Au4AgGa (space group P2/m) by DFT-LDA -> density of states within about 0.4 eV of the Fermi energy 0.298 states/eV per atom
CaAg3In (space group I4mm), (1 0 0) face, 4.1 Å film by rev-vdW-DF2 (remark: doubtful: it includes the strain energy of another functional's geometry) -> surface energy γ 0.80 J m-2
K2Ti2O5 (space group C2/m), (0 1 0) face, 5.7 Å film by r2SCAN+D3(BJ)-ATM -> E_vac − E_CBM 1.49 eV
ordered Hg0.5Zn0.5Te (space group Pmn21), Sb_Te center (next to 3 Hg and 1 Zn), 1 in 16 by r²SCAN -> substitutional energy 1.11 eV
Al3As2Sb (space group Pmn21), (0 1 0) face, 12.4 Å film by rVV10 (remark: doubtful: it includes the strain energy of another functional's geometry) -> surface energy γ 0.69 J m-2
Ca5Au2 (space group C2/c), (0 0 1) face, 7.6 Å film by r2SCAN+D3(BJ)-ATM -> theoretical band-gap energy 0.00 eV
La2Al2Pb3Ge (space group P3m1) by GGA-PBEsol -> crystal density 7.747 g/cm^3, average nearest-neighbor distance ⟨dNN⟩ 2.942 angstrom, lattice parameter a 4.841 angstrom, c-axis lattice parameter 10.84 angstrom, average nearest-neighbor distance around Ge (CN = 3) 2.814 angstrom, average nearest-neighbor distance around Pb (CN = 3) 2.810 angstrom
LaFe5Al7 (space group C2), Zn_Al center (next to 7 Al, 6 Fe and 1 La), 1 in 14 by HSE (remark: doubtful: it includes the strain energy of another functional's geometry) -> substitutional energy 0.62 eV
V2Au3 (space group P4/nmm), (1 1 0) face, 4.6 Å film by r²SCAN (remark: not the ground state; doubtful: the cells may be in different spin or electronic states, so their differences needn't come from the stated change) -> net magnetization 0.75 μB per atom
WZ InP, Re_In center, 1 in 18 by GGA-PBEsol -> theoretical energy gap between occupied and unoccupied states 0.161 eV
TlSe-type In0.5Ga0.5Se by GGA-PBEsol -> density of states within about 0.4 eV of the Fermi energy 0.127 states/eV per atom
orthorhombic SrZrO3 (space group Pnma), Ge_O center (site 1 of 2), 1 in 24 by HSE -> lattice parameter a 5.806 angstrom, lattice constant b 8.592 angstrom, c-axis lattice parameter 5.790 angstrom, mean distance between the dopant and its 2 nearest neighbours 2.566 angstrom, volume change per atom 4.733 %
ScZr2Rh4Zn (space group R-3m), (11-20) face, 11.2 Å film by r²SCAN -> density of states within about 0.2 eV of the Fermi energy 0.569 states/eV per atom
WRuO4 (space group Cmmm), (100) surface, 13.5 Å film by r²SCAN -> E_vac − EF 5.85 eV
CdAl2Te4 (space group P-42m), Al_Cd^0 center, 28-atom cell, from the pure elements by PET-OMat-S (machine-learned potential) -> formation energy E_f 0.44 eV
Pb7S3Se4 (space group C2/m), (1 1 0) face, 8.3 Å film by GGA-PBEsol -> ionisation energy 4.77 eV